Crystal & Space group & System & Theory & Result & lab value \\
\hline
tetragonal In1 Mn2 Na1 Te4 & I-42m, tetragonal & +3% uniaxial strain along [110] & DFT (r2SCAN) & highest spin moment of any atom 4.336 Bohr magnetons & - \\
cubic Laves phase ZrW2 & - & - & DFT (LDA) & theoretical energy band gap 0.00 eV & band gap 0 eV (a metal, no gap) \\